Simulation summary

1. monoclinic HfO2 (P21/c), C on O's site next to Si on Hf's site, on the O site with 4 Hf neighbours at a mean 2.20 Å, net spin 0 μB at charge +2 and 1 μB at charge +1, in a metastable form at charge +2: HSE06 (remark: it has rearranged away from the named sites; one charge is never the lowest (negative U); from an extrapolated curve; such barriers missed their lab check, and real ones can be far lower) classical capture barrier from the configuration-coordinate curves (electron capture at charge +2) 1.00 eV
2. alpha-OSn (P4/nmm), defect pair of a missing O atom and a substitutional In impurity at the Sn site (v_O–In_Sn), charge -1, atom: Sn with 3 O at 2.24 to 2.29 Å, 2.1 Å from the defect: r2SCAN ΔSCF (remark: such values missed their lab check, which had only other elements) core-level Sn 3d binding-energy shift (relative to the perfect crystal) -0.73 eV, initial-state part of the Sn 3d shift (relative to the perfect crystal) -0.24 eV, final-state (screening) part of the Sn 3d shift (relative to the perfect crystal) -0.49 eV
3. gas-phase reaction Ti(NH2)2Cl2 + NH3 → Ti(NH2)3Cl + HCl: transition-state theory with Eckart tunneling on PW6B95-D3(BJ)//ωB97X-D3(BJ) (remark: the same calculation in ωB97M-V missed its lab check on rates) log10 of the rate constant in cm³ molecule⁻¹ s⁻¹ (100 °C, high-pressure limit) -22.3, log10 of the rate constant in cm³ molecule⁻¹ s⁻¹ (200 °C, high-pressure limit) -20.4, log10 of the rate constant in cm³ molecule⁻¹ s⁻¹ (300 °C, high-pressure limit) -19.2, log10 of the rate constant in cm³ molecule⁻¹ s⁻¹ (400 °C, high-pressure limit) -18.3
4. 4H-SiC(0001) that is otherwise covered with H, reaction H(g) + SiH2Cl* → SiH2* + HCl(g) (abstraction by a radical) at a surface Si atom, neighbouring Si atom carrying H, lateral cell area 0.98 nm²: RPBE//r2SCAN+rVV10 (remark: not checked against measurements) adsorption energy before reaction (negative if bound) 0.03 eV, reaction energy (from the separated reactants to the separated products) -0.46 eV, reaction energy (from the separated reactants to the adsorbed products, before desorption) -0.42 eV, desorption energy of the gaseous product -0.05 eV